First-principles data

Task: estimate the r2SCAN meta-GGA result for hydrogen interstitial (H_i) in low-density amorphous InGaZnO4, density 5.24 g/cc (charge state +1, present as –OH, cation shell of O: Ga (1.93 Å), In (2.36 Å), Zn (2.44 Å), second O neighbor of H at 2.7 Å) (remark: a learned potential made the glass; this method's wavenumbers just missed their lab check).
Answer: O-H stretching frequency in the harmonic approximation 3732 cm⁻¹, R_O-H 0.967 Å and Bader charge of H 0.57 e